Simulation summary

H2* → 2 H* on the (100) facet of RuAl, Al-terminated and precovered with 14.9 Al per nm², 1.07 nm² surface supercell
functional: rev-vdW-DF2
remark: the layer is metastable
breaking H–H bond length in the transition state: 1.22 angstrom
imaginary frequency of the transition state (magnitude, rigid slab): 1144 1/cm
net adsorbate charge at the transition state from Bader analysis: -0.89 e
ZPE difference between transition state and initial state: -0.06 eV